First-principles data

Q: What does DFT-HSE06 give for a P_Se center (site 1 of 2) in monoclinic ordered AgGaSe1.5Te0.5 in #5 (1 out of 12) (remark: doubtful: a missing or small moment may come from starting with too little spin, or none)?
A: The ΔE_sub is 1.85 eV.

Task: estimate the DFT-HSE06 result for a Si_P center (site 2 of 3) in rhombohedral Ga4 N1 P3 in #160 (1 out of 12) (remark: doubtful: it includes the strain energy of another functional's geometry).
Answer: ΔE_sub 2.16 eV

Q: What does SevenNet-l3i5 (machine-learned potential) give for V substituting for Ti in TiNi2ZnAl4 in I4/mmm (1 in 4)?
A: The ΔE_sub is 0.83 eV.

Q: What does optB88-vdW give for Se substituting for Te in Ga4SnSb2Te in I-42m (1 in 4) (remark: doubtful: it includes the strain energy of another functional's geometry)?
A: The ΔE_sub is -0.26 eV.